Calculated properties

When Cd4ZnSTeSe3 (C2) is calculated with r2SCAN meta-GGA, the mean distance from Te to its 4 nearest neighbours is 2.756 Å and the mean distance from Se to its 4 nearest neighbours is 2.616 Å. When Bi substituting for Pb in K2Pb2O3 (I213) (1 in 8) is calculated with HSE06 hybrid DFT, the calculated widest gap near the Fermi level is 1.598 eV, the calculated gap between filled and empty levels is 0.000 eV and the largest spin moment on one atom is 0.170 μB. We ran HSE06 hybrid DFT on a neutral silicon vacancy (site 4 of 4) in TaSi2C3 (Cm) (36-site supercell) and found that its density of states within about 0.4 eV of the Fermi level is 0.125 states/eV per atom. We ran r2SCAN meta-GGA on a neutral Ir-on-Ni antisite (5-fold site) in La2Ni3IrGe4 (P4mm) (30-atom cell, from the pure elements) and found that its defect formation energy is -0.33 eV. When Sc6GaN7 (I4/mmm) is calculated with PET-OMat-S (machine-learned potential), the elastic constant C44 is 153.3 GPa and the Poisson's ratio (Hill average) is 0.206. We ran TM on Hf5MnFe4 (P4/mmm) and found that its net moment is 0.03 μB per atom. When a two-dimensional structure of ordered GaTe0.5S0.5 (C2/m) (layer count 1) is calculated with PBEsol+D3(BJ) (remark: doubtful: it includes the strain energy of another functional's geometry), the energy of formation is -0.37 eV per atom. We ran PBEsol+U on a (110)-oriented film of LaPt (roughly 13 Å in thickness, outermost La sites occupied by Gd) and found that its work function is 3.67 eV. When HfPtPdCu (I-4m2) is calculated with r²SCAN+SOC, the density of states within about 0.4 eV of the Fermi level is 0.345 states/eV per atom. We ran r2SCAN meta-GGA on Y4ScAu5 (P4/mmm) and found that its lattice constant a is 3.561 Å, its lattice constant c is 17.59 Å, its density is 10.31 g/cm³, its mean distance to the nearest neighbour is 3.050 Å and its shortest distance between two atoms is 2.952 Å. We ran rev-vdW-DF2 on the (100) surface of avogadrite (potassium fluoborate) (Pnma) (film 8.6 angstroms in thickness) and found that its calculated band gap is 7.13 eV. We ran DFT (PBEsol) on Ta2Ru3Al (P4/mmm) and found that its calculated band gap is 0.00 eV. When CsReF6 (11-20) (R-3) (film 8.0 angstroms in thickness) is calculated with DFT (PBEsol), the net moment is 0.25 μB per atom. We ran PET-OMat-S (machine-learned potential) on the (100) surface of caesium calcium bromide (CsCaBr3) (Cmcm) (film 8.6 angstroms in thickness) and found that its surface energy is 0.24 J/m². When Y6FeSn2 (10-10) (P-62m) (film 20.9 angstroms in thickness) is calculated with r2SCAN meta-GGA, the net moment is 0.11 μB per atom. When the (311) surface of NbMo (Fd-3m) (7.7 Å film) is calculated with r2SCAN meta-GGA, the density of states within about 0.2 eV of the Fermi level is 0.961 states/eV per atom.